HSE06 gives Mg4PdPt2 (#166) a calculated electronic band gap of 0.00 eV.

HSE06 predicts that Mn7Co (#166) has a calculated electronic band gap of 0.00 eV.

r2SCAN+rVV10 predicts that Sc4RuCu2Zn (R-3m) has a calculated electronic band gap of 0.00 eV.

r2SCANh predicts that Ga4Al2PSb5 (#146) ((10-10) biaxial strain, ε∥ = -4.5%, ε⊥ = 0) has a calculated electronic band gap of 0.79 eV.

HSE06 gives an atomically thin sheet of GeGa2Se4 a calculated electronic band gap of 0.00 eV.

HSE06 predicts that Zr3TiSe8 (Immm) has a calculated electronic band gap of 0.47 eV.

DSH gives C18H8N4O2 (C2/m) a calculated electronic band gap of 3.70 eV.

PBE0 predicts that γ-CuBr (F-43m) has a calculated electronic band gap of 2.11 eV. In the lab, it shows a band gap of 2.98 eV (zincblende).

PBEsol gives HfTa6P4 (#187) a calculated electronic band gap of 0.00 eV.

PBEsol predicts that Ni2Co4Al3 (#164) (with the lattice vectors of Ti2Co4Al3) has a calculated electronic band gap of 0.00 eV.

LDA gives FeRh4ZnPb2 (#123) a calculated electronic band gap of 0.00 eV.

PBEsol gives NaReO4 (#141) a calculated electronic band gap of 3.95 eV.

HSE06 predicts that Sn4Ge10SiC (#1) (biaxially strained by -1.5% in the (001) plane) has a calculated electronic band gap of 0.20 eV.

r2SCAN predicts that In4AlPAs4 (Cm) (+1% biaxial strain in the (001) plane) has a calculated electronic band gap of 0.59 eV.

r2SCAN gives HfNF (#166) a calculated electronic band gap of 2.85 eV.

HSE06 predicts that HfTaV2O6 (#146) (pressure: 20 GPa) has a calculated electronic band gap of 0.00 eV.

HSE06 gives TaRuFeTl (#216) (remark: doubtful) a calculated electronic band gap of 0.81 eV.

HSE06 predicts that W4C3 (#166) (with the lattice vectors of V4C3) has a calculated electronic band gap of 0.00 eV.

vdW-DF-C09 predicts that Cr4Cu2CN (Pmm2) (+1.5% uniaxial strain along [001]) has a calculated electronic band gap of 0.00 eV.

B1WC gives ordered Hg0.2Mg0.8Se0.2Te0.8 (#8) (pressure: 4.5 GPa) a calculated electronic band gap of 2.37 eV.

OFR2 predicts that ZrPdAuTl (F-43m) has a calculated electronic band gap of 0.00 eV.

HSE06 predicts that InB3P3As (#8) (pressure: 2 GPa) has a calculated electronic band gap of 0.49 eV.

LDA gives Zr4TiIn5 (P4/mmm) a calculated electronic band gap of 0.00 eV.

HSE06@PBE gives MgSn5O6 (#99) (pressure: 4.5 GPa) a calculated electronic band gap of 0.46 eV.